Formula & Symmetry & System & Functional & Remark & Result \\
\hline
orthorhombic HgMgTe2 & Pmn21 & under 3 GPa & DD-PBE0 & - & calculated VBM–CBM gap 1.50 eV \\
monoclinic Ca4PBr5 & C2/m & - & GGA-PBEsol & - & formation enthalpy -2.00 eV per atom \\
rhombohedral MgCaTe2 & R-3m & under biaxial strain of -1.2% in the (0001) plane & r²SCAN & - & volume per atom 28.9 Å³ per atom \\
orthorhombic Sn3AgAu4 & Pmm2 & uniaxial [001] strain of -2% & HSE06 & - & calculated VBM–CBM gap 0.00 eV \\
trigonal InSiCN & P3m1 & - & r²SCAN & - & average electron effective mass 0.23 m₀ \\
La2In3Ge & Pmm2 & - & GGA-PBEsol & doubtful & DOS near E_F (about ±0.2 eV) 0.518 states/eV per atom \\
tetragonal Al3CuPd2 & P4/mmm & - & r²SCAN & - & crystal density 7.173 g/cc; average distance from each atom to its closest neighbor 2.608 Å; lattice parameter a 3.047 Å; cell parameter along the c axis 8.912 Å; average of the 8 shortest interatomic distances from the Cu site 2.589 Å \\
trigonal TlGaAg2O4 & P-3m1 & - & PET-MAD-S 1.6 (machine-learned potential) & - & C44 7.38 GPa; VRH Poisson's ratio 0.402 \\